Simulation summary

With DFT-r2SCAN, we obtain for TiZrCN (P4/mmm) (+3% uniaxial strain along [100]) (remark: without LO-TO splitting) a highest Γ-point phonon frequency of 588 cm^-1.

Calculations on PbGe7 (P3m1, no. 156) with DFT-PBEsol yield a N(E) within ~0.2 eV of EF of 0.142 states/eV per atom.

Calculations on In2Ga2SSe3 (P3m1) (+2% biaxial strain in the (0001) plane, other dimensions held) with SCAN yield an electron effective mass m* of 0.14 m_e.

Calculations on La2AlNiO6 (P4/mmm, no. 123) (-1% equibiaxial strain in (001)) with DFT-PBEsol yield an a-axis length of 3.758 Å, a lattice parameter c of 7.566 Å, a D_calc of 7.140 g cm⁻³, a mean distance to the closest neighbouring atom of 2.031 Å, a shortest center-to-vertex distance in the O coordination polyhedron of 1.879 Å and a longest O–X distance (X = first-shell neighbor) of 1.903 Å.

Calculations on Cu2CdSnO4 (P-3m1, no. 164) with DFT-PBEsol yield an a-axis length of 3.411 Å, a lattice parameter c of 11.49 Å, a D_calc of 6.056 g cm⁻³, a mean distance to the closest neighbouring atom of 1.900 Å, a shortest center-to-vertex distance in the Sn coordination polyhedron of 2.215 Å and a longest Sn–X distance (X = first-shell neighbor) of 2.215 Å.

With PET-OMAD-S (machine-learned potential), we obtain for L12 ScAl3 a cell volume per atom of 16.9 Å³ per atom.

With PET-OMat-S (machine-learned potential), we obtain for TaMoN2 (P-6m2, no. 187) a cell volume per atom of 10.6 Å³ per atom.

With PET-MAD-S 1.6 (machine-learned potential), we obtain for ZrGeSi4N8 (Pm, no. 6) an E_form of -1.07 eV/atom.

Calculations on HfCoIr2Si4 (Pm, no. 6) (-1.5% equibiaxial strain in (001)) with DFT-PBEsol yield a longest Co–X distance (X = first-shell neighbor) of 2.352 Å and a lattice strain perpendicular to the (001) planes of 1.590 %.

Calculations on La2CoIn5Ga5 (I-4m2, no. 119) with DFT (LDA) yield a N(E) within ~0.4 eV of EF of 0.402 states/eV per atom.

With DFT-PBE, we obtain for BaCaOS (R3m, no. 160) a cell volume per atom of 22.9 Å³ per atom.

Calculations on a sheet of ScSb3Se4Te2 with DFT-PBEsol (remark: doubtful) yield an ionization potential (IP) of 5.17 eV.